{"compound": "amorphous InGaZnO4 (cooled at 270 K/ps)", "system": "O atom (bonded to 1 In and 3 Zn; 3.61 Å from the defect) at interstitial H (charge +1; as a hydroxyl; nearest metals Ga at 2.3 Å, Ga at 2.7 Å, Zn at 2.7 Å, In at 2.8 Å and Zn at 3.0 Å)", "method": "HSE06 on r²SCAN geometries", "remark": "such values missed their lab check; a learned potential made the glass", "¹⁷O C_Q [MHz]": 2.65}